First-principles data

CoAl4Cu3 in P3m1 / PET-OMat-S (machine-learned potential) (remark: without LO-TO splitting) / highest Γ-point phonon frequency: 369 1/cm
tetragonal calcium titanate perovskite, +1.5% [110] uniaxial strain, lateral dimensions fixed / hybrid DFT (HSE06) (remark: without LO-TO splitting) / highest Γ-point phonon frequency: 851 1/cm
SrIn5O8 in F-43m / MACE-MPA-0 (machine-learned potential) (remark: without LO-TO splitting) / highest Γ-point phonon frequency: 568 1/cm
LiFeF6 in R-3 / PET-OMat-S (machine-learned potential) (remark: without LO-TO splitting) / highest Γ-point phonon frequency: 655 1/cm
TiPdAu6 in C2/m / SevenNet-0 (machine-learned potential) (remark: without LO-TO splitting) / highest Γ-point phonon frequency: 145 1/cm
Na2YLaO4 in P2/m / DFT (PBEsol) (remark: without LO-TO splitting) / highest Γ-point phonon frequency: 491 1/cm
Pb3SSe2 in P-3m1, biaxial ε_∥ = -1.5%, (0001) plane / PET-MAD-S 1.6 (machine-learned potential) (remark: without LO-TO splitting) / highest Γ-point phonon frequency: 200 1/cm
ZrTi2VC4 in C2/m / GFN1-xTB (tight binding) (remark: without LO-TO splitting) / highest Γ-point phonon frequency: 660 1/cm
Y4PdAu2Zn in R-3m / MACE-MPA-0 (machine-learned potential) (remark: without LO-TO splitting) / highest Γ-point phonon frequency: 135 1/cm
Zn2Hg2SSe3 in R3m / PET-OMat-S (machine-learned potential) (remark: without LO-TO splitting) / highest Γ-point phonon frequency: 288 1/cm
HfZr3Ti3Mg in P3m1 / PET-MAD-S 1.6 (machine-learned potential) (remark: without LO-TO splitting) / highest Γ-point phonon frequency: 270 1/cm
Mg3STe2 in P3m1 / PET-OMAD-S (machine-learned potential) (remark: without LO-TO splitting) / highest Γ-point phonon frequency: 363 1/cm
FeCoPtAu5 in Pmm2 / EAM (force field) (remark: without LO-TO splitting) / highest Γ-point phonon frequency: 189 1/cm
SrGe2Te3 in P-3m1 / HSE12 (remark: without LO-TO splitting) / highest Γ-point phonon frequency: 166 1/cm
Sc4AsTe4 in C2/m / DFT (PBEsol) (remark: without LO-TO splitting) / highest Γ-point phonon frequency: 251 1/cm
potassium metathiosilicate in C2/m / DFT (PBEsol) (remark: without LO-TO splitting) / highest Γ-point phonon frequency: 578 1/cm